Simulation summary

compound  space group  system  functional  remark  result  experimental value
orthorhombic MoNb2W2  Fmm2  (110) face, 5.2-Å-thick slab  HSE  -  DOS near EF (about ±0.2 eV) 0.771 states/eV per atom  -
tetragonal BaBi4Cl2O6  I4/mmm  neutral V_{O} defect (next to 2 Bi), supercell size: 26 atoms, reference: pure elements  rVV10  -  defect formation enthalpy ΔHf 2.24 eV  -
monoclinic C5Nb2TaV2  C2/m  (100) face, 13.3-Å-thick slab  GGA-PBEsol  -  surface formation energy 3.35 J m⁻²  -
Sr2CoNbO6  Fm-3m  neutral Sr-on-Nb antisite, 40-atom cell  mBEEF  -  calculated electronic gap between occupied and empty levels 0.000 eV  -
PrAsO4  I41/a  (001) surface, 5.7 Å film  r²SCAN  doubtful: the cell isn't fully relaxed  E_vac − E_VBM 5.86 eV  -
orthorhombic thallium nickelate (TlNiO3)  Pnma  (100) face, 5.3-Å-thick slab  r²SCAN  -  surface formation energy 1.04 J m⁻²  -
Si  P21/m  (010) surface, 9.6 Å film, hydrogen-capped  N12-SX  -  calculated minimum direct band gap 2.487 eV  bulk Si (Fd-3m): smallest direct gap = 3.5 eV (298 K, at zone centre)
spinel Al5LiO8  -  neutral V_{O} defect (next to 3 Al and 1 Li), supercell size: 56 atoms, reference: pure elements  r²SCAN  -  defect formation enthalpy ΔHf 7.24 eV  -
tetragonal Ga5Hf2  P4/mbm  (100) face, 14.0-Å-thick slab  OFR2  doubtful: it includes the strain energy of another functional's geometry  surface formation energy 1.57 J m⁻²  -
La3AgAl3Ge2  P31m  neutral Ge vacancy, 27-atom cell  r2SCAN+D3(BJ)-ATM+SOC  -  DOS near EF (about ±0.4 eV) 0.478 states/eV per atom  -
tetragonal Ge4Nb4TaTi  P4/m  -  rMS-RPBEl  doubtful: it includes the strain energy of another functional's geometry  ΔHf -0.55 eV/atom  -
alpha-diiron trioxide  R-3c  (11-20) face, 4.7-Å-thick slab  GGA-PBEsol  doubtful: the cells may be in different spin or electronic states, so their differences needn't come from the stated change  surface formation energy 1.24 J m⁻²  Fe2O3 (R-3c): mean surface energy = 1.35 J/m² (300 K)
copper metagermanate (CuGeO3)  -  Li_{Cu} defect in a sheet, substitution level 1/6  GGA-PBEsol  -  substitution energy -2.48 eV  -
Cu2HgBr3I  P1  neutral Cu vacancy (site 1 of 2), 35-atom cell, from the pure elements  r2SCAN+SOC  doubtful: it includes the strain energy of another functional's geometry  defect formation enthalpy ΔHf -0.04 eV  -
LaScAgGa  F-43m  neutral Ag vacancy, 32-atom cell  GGA-PBEsol  -  DOS near EF (about ±0.4 eV) 0.970 states/eV per atom  -
trigonal Ga6LaY2  P-31m  neutral V_{Ga} defect, 27 atoms per supercell  HSE  -  DOS near EF (about ±0.4 eV) 0.425 states/eV per atom  -
CuAuO2  P63/mmc  S substituting for O, 1 in 16  PBEsol+DMFT  -  largest lasting magnetic moment of any d shell in the paramagnetic regime 0.733 μ_B; maximum instantaneous local moment of a d shell 0.997 μ_B  -
monoclinic Al2Co5Cu3  Pm  -  LDA  doubtful: it includes the strain energy of another functional's geometry  ΔHf 0.06 eV/atom  -
SrAuCuSi2  I-4m2  (100) surface, 8.5 Å film  HSE  doubtful: it includes the strain energy of another functional's geometry  surface formation energy 1.03 J m⁻²  -
rhombohedral chromium aluminium carbide (Cr2AlC)  R-3m  -  PBEsol+DMFT  -  largest lasting magnetic moment of any d shell in the paramagnetic regime 0.556 μ_B; maximum instantaneous local moment of a d shell 1.983 μ_B; quasi-particle mass in units of the bare band mass 1.482  -
rhombohedral CaS2Sc  R-3m  neutral V_{Ca} defect, 28 atoms per supercell  TASK  -  DOS near EF (about ±0.4 eV) 0.388 states/eV per atom  -
orthorhombic lithium indium disulfide (LiInS2)  Pna21  (100) face, 3.4-Å-thick slab  HISS  -  E_vac − E_VBM 7.20 eV  -
tetragonal CdO5Zn4  I-4  -  GGA-PBEsol  doubtful: the gap is so narrow that the bands may be inverted  mh* (harmonic average over directions) 0.185 m0  -
orthorhombic GePtYb  Pnma  (010) face, 8.7-Å-thick slab  MACE-MPA-0 (machine-learned potential)  -  surface formation energy 1.04 J m⁻²  -